Computed values

H-type lanthanum disilicate, neutral La vacancy (VLa) (site 2 of 4), 44-atom supercell by r2SCAN+D3(BJ)-ATM => total spin moment per cell 3 μB, highest spin moment of any atom 0.561 μB
Ti2GeSi3 (space group Pmm2), (110) surface, 4.5 Å film by optPBE-vdW (remark: doubtful: it includes the strain energy of another functional's geometry) => surface energy 1.25 J/m^2
NaCrSe2 (space group P-3m1, trigonal), Mn incorporated on the Cr sublattice (MnCr), 1 in every 9 substituted by SCAN+rVV10 => total spin moment per cell 28 μB, highest spin moment of any atom 4.046 μB
MgCd2Zn3Se6 (space group P3m1, trigonal), neutral Se vacancy (VSe) (site 5 of 6), 36-atom supercell, elemental reference states by r2SCAN meta-GGA => energy of formation 3.94 eV
Co2NiCu3 (space group P3m1, trigonal) by SevenNet-0 (machine-learned potential) => single-crystal elastic constant C44 29.74 GPa, Poisson's ratio (Voigt–Reuss–Hill average) 0.375, longitudinal acoustic velocity (polycrystalline average) 4.953 km s⁻¹, vt (polycrystal) 2.217 km s⁻¹, elastic-constant Debye temperature TD 331.4 K
Cu2CdGeSeTe3 (010) surface (space group Cm, monoclinic), 8.5 Å thick film by HSE06 hybrid DFT => average nearest-neighbor distance ⟨dNN⟩ 2.486 angstrom, extent of the slab's atomic coordinates along the surface normal 8.716 angstrom, separation of the closest pair of atoms 2.296 angstrom
ScNbCo2Sb2 (space group Pmn21, orthorhombic), neutral Co antisite on the Sc site (CoSc), 24-atom supercell by r2SCAN meta-GGA => mean radial displacement of the defect's first coordination shell (positive outward) -0.043 angstrom, maximum displacement of a host atom from its unrelaxed position 0.088 angstrom
Y2PtSi3 (space group P6/mmm), Sb substituting for Si, 1 in 12 by AM05 => D(E) averaged from about 0.4 eV below to about 0.4 eV above EF 0.336 states/eV per atom